At the DFT (r2SCAN) level, CoPSe [Pbca, #61] shows an energy spacing of the two uppermost valence bands of 0.05 eV.

At the r2SCAN+rVV10 level, the cesium strontium calcium arsenide Cs2SrCaAs2 [P-4m2, #115] shows an energy spacing of the two uppermost valence bands of 0.00 eV.

According to DFT (r2SCAN), the strontium titanium oxide SrTi2O5 [C2, #5] has an energy spacing of the two uppermost valence bands of 0.42 eV.

At the DFT (r2SCAN) level, the rubidium potassium hydride RbK3H4 [Pm-3m, #221] shows an energy spacing of the two uppermost valence bands of 0.00 eV.

At the DFT (r2SCAN) level, Ba5Sb2O9(O2) [C2/c, #15] shows an energy spacing of the two uppermost valence bands of 0.00 eV.

According to DFT (r2SCAN), CaCu2SiS4 [I-42m, #121] has an energy spacing of the two uppermost valence bands of 0.41 eV.

According to r2SCAN+rVV10, the thallium holmium yttrium selenide Tl2HoYSe4 [P2/m, #10] has an energy spacing of the two uppermost valence bands of 1.00 eV.

At the r2SCAN+rVV10 level, CaMgCdCl6 [P-31c] shows an energy spacing of the two uppermost valence bands of 0.00 eV.

At the DFT (r2SCAN) level, the strontium silver scandium selenide SrAgScSe3 [Pnma, #62] shows an energy spacing of the two uppermost valence bands of 0.02 eV.

At the r2SCAN+rVV10 level, the strontium lead selenide SrPb4Se5 [Immm, #71] shows an energy spacing of the two uppermost valence bands of 0.37 eV.

According to DFT (r2SCAN), K3NaCu2H6 [P-3m1] has an energy spacing of the two uppermost valence bands of 0.00 eV.

According to r2SCAN+rVV10, Mg2Al2Te2S3 [P-3m1, #164] has an energy spacing of the two uppermost valence bands of 0.00 eV.

At the DFT (r2SCAN) level, NaCe2N3 [Immm] shows an energy spacing of the two uppermost valence bands of 0.02 eV.

According to r2SCAN+rVV10, C7H6N2S2 [P21/c] has an energy spacing of the two uppermost valence bands of 0.10 eV.

According to DFT (r2SCAN), NiSi64 [R-3m] has an energy spacing of the two uppermost valence bands of 0.00 eV.

At the r2SCAN+rVV10 level, K6H4S [Cmcm] shows an energy spacing of the two uppermost valence bands of 0.00 eV.

At the r2SCAN+rVV10 level, the francium thallium bromide FrTl4Br5 [Immm, #71] shows an energy spacing of the two uppermost valence bands of 0.21 eV.

According to r2SCAN+rVV10, the cesium sodium bromide Cs5NaBr6 [C2/m, #12] has an energy spacing of the two uppermost valence bands of 0.00 eV.

According to r2SCAN+rVV10, Pt3TeS8 [R-3m, #166] has an energy spacing of the two uppermost valence bands of 1.19 eV.

At the DFT (r2SCAN) level, KLiBe2As2 [P-3m1] shows an energy spacing of the two uppermost valence bands of 0.00 eV.

According to r2SCAN+rVV10, CClF3 [Cmc21, #36] has an energy spacing of the two uppermost valence bands of 0.00 eV.

According to DFT (r2SCAN), GeO2 [C2221] has an energy spacing of the two uppermost valence bands of 0.06 eV.

At the r2SCAN+rVV10 level, CsKGeSe2S [C2/m, #12] shows an energy spacing of the two uppermost valence bands of 0.11 eV.

At the DFT (r2SCAN) level, NaLiCuH3 [P21/m] shows an energy spacing of the two uppermost valence bands of 0.17 eV.